Computed values

When Al2CO (P-4m2) is calculated with r2SCAN meta-GGA, the rms vibrational amplitude of aluminum along a single axis at T = 298 K is 0.064 angstrom, the rms vibrational amplitude of carbon along a single axis at T = 298 K is 0.065 angstrom and the rms vibrational amplitude of oxygen along a single axis at T = 298 K is 0.067 angstrom.

We ran r2SCAN meta-GGA on Cu₃NbSe₃S (No. 160) and found that its rms vibrational amplitude of copper along a single axis at T = 298 K is 0.120 angstrom, its rms vibrational amplitude of niobium along a single axis at T = 298 K is 0.080 angstrom, its rms vibrational amplitude of selenium along a single axis at T = 298 K is 0.100 angstrom and its rms vibrational amplitude of sulfur along a single axis at T = 298 K is 0.100 angstrom.

We ran r2SCAN meta-GGA on Nd₄MnOSe₆ (No. 186) and found that its rms vibrational amplitude of neodymium along a single axis at T = 298 K is 0.117 angstrom, its rms vibrational amplitude of manganese along a single axis at T = 298 K is 0.118 angstrom, its rms vibrational amplitude of oxygen along a single axis at T = 298 K is 0.088 angstrom and its rms vibrational amplitude of selenium along a single axis at T = 298 K is 0.107 angstrom.

We ran r2SCAN meta-GGA on La3AgSiS7 (P63) and found that its rms vibrational amplitude of silver along a single axis at T = 298 K is 0.111 angstrom, its rms vibrational amplitude of lanthanum along a single axis at T = 298 K is 0.087 angstrom, its rms vibrational amplitude of silicon along a single axis at T = 298 K is 0.084 angstrom and its rms vibrational amplitude of sulfur along a single axis at T = 298 K is 0.093 angstrom.

When avogadrite (KBF₄) is calculated with r2SCAN meta-GGA, the rms vibrational amplitude of potassium along a single axis at T = 298 K is 0.159 angstrom, the rms vibrational amplitude of boron along a single axis at T = 298 K is 0.144 angstrom and the rms vibrational amplitude of fluorine along a single axis at T = 298 K is 0.191 angstrom.

When LaHBr₂ (No. 194) is calculated with r2SCAN+rVV10, the rms vibrational amplitude of lanthanum along a single axis at T = 298 K is 0.102 angstrom, the rms vibrational amplitude of hydrogen along a single axis at T = 298 K is 0.162 angstrom and the rms vibrational amplitude of bromine along a single axis at T = 298 K is 0.123 angstrom.

We ran r2SCAN meta-GGA on hexagonal LiZnSb and found that its rms vibrational amplitude of lithium along a single axis at T = 298 K is 0.194 angstrom, its rms vibrational amplitude of zinc along a single axis at T = 298 K is 0.115 angstrom and its rms vibrational amplitude of antimony along a single axis at T = 298 K is 0.096 angstrom.

We ran r2SCAN meta-GGA on Ca₄O₃F₂ (No. 12) and found that its rms vibrational amplitude of calcium along a single axis at T = 298 K is 0.078 angstrom, its rms vibrational amplitude of oxygen along a single axis at T = 298 K is 0.082 angstrom and its rms vibrational amplitude of fluorine along a single axis at T = 298 K is 0.093 angstrom.

When Ho₂CuGe₄O₁₂ (No. 2) is calculated with r2SCAN meta-GGA, the rms vibrational amplitude of holmium along a single axis at T = 298 K is 0.074 angstrom, the rms vibrational amplitude of copper along a single axis at T = 298 K is 0.088 angstrom, the rms vibrational amplitude of germanium along a single axis at T = 298 K is 0.075 angstrom and the rms vibrational amplitude of oxygen along a single axis at T = 298 K is 0.100 angstrom.

We ran r2SCAN meta-GGA on Ni3Te2 (P21/m) and found that its rms vibrational amplitude of nickel along a single axis at T = 298 K is 0.098 angstrom and its rms vibrational amplitude of tellurium along a single axis at T = 298 K is 0.085 angstrom.

We ran r2SCAN+rVV10 on SeO2 (P42/mbc) and found that its rms vibrational amplitude of selenium along a single axis at T = 298 K is 0.112 angstrom and its rms vibrational amplitude of oxygen along a single axis at T = 298 K is 0.137 angstrom.

When CsCoF₃ (No. 12) is calculated with r2SCAN+U, the rms vibrational amplitude of cesium along a single axis at T = 298 K is 0.121 angstrom, the rms vibrational amplitude of cobalt along a single axis at T = 298 K is 0.093 angstrom and the rms vibrational amplitude of fluorine along a single axis at T = 298 K is 0.120 angstrom.

When CeOs4P12 (Im-3) is calculated with r2SCAN meta-GGA, the rms vibrational amplitude of cerium along a single axis at T = 298 K is 0.089 angstrom, the rms vibrational amplitude of osmium along a single axis at T = 298 K is 0.045 angstrom and the rms vibrational amplitude of phosphorus along a single axis at T = 298 K is 0.057 angstrom.

We ran r2SCAN meta-GGA on Nb₃SiC (No. 63) and found that its rms vibrational amplitude of niobium along a single axis at T = 298 K is 0.055 angstrom, its rms vibrational amplitude of silicon along a single axis at T = 298 K is 0.062 angstrom and its rms vibrational amplitude of carbon along a single axis at T = 298 K is 0.063 angstrom.

When CdSeO₄·H₂O (No. 14) is calculated with r2SCAN meta-GGA, the rms vibrational amplitude of cadmium along a single axis at T = 298 K is 0.115 angstrom, the rms vibrational amplitude of hydrogen along a single axis at T = 298 K is 0.167 angstrom, the rms vibrational amplitude of selenium along a single axis at T = 298 K is 0.099 angstrom and the rms vibrational amplitude of oxygen along a single axis at T = 298 K is 0.128 angstrom.

When Ba₃AgSbO₆ (No. 167) is calculated with r2SCAN meta-GGA, the rms vibrational amplitude of silver along a single axis at T = 298 K is 0.143 angstrom, the rms vibrational amplitude of barium along a single axis at T = 298 K is 0.087 angstrom, the rms vibrational amplitude of antimony along a single axis at T = 298 K is 0.066 angstrom and the rms vibrational amplitude of oxygen along a single axis at T = 298 K is 0.098 angstrom.